Simulation summary

Calculations on an ordered monolayer of the phosphonic acid C6H2F5O3P (R-PO(OH)2 → RPO3H* + ½ H2, R = pentafluorophenyl) on clean TiN(100) surface with rev-vdW-DF2 (remark: not checked against measurements; a small difference, which magnifies errors) yield a reaction energy per added molecule (on going from 2.80 to 3.20 per nm², negative if favourable) of -5.8 eV and a reaction energy per added molecule (on going from 3.20 to 3.74 per nm², negative if favourable) of -3.3 eV.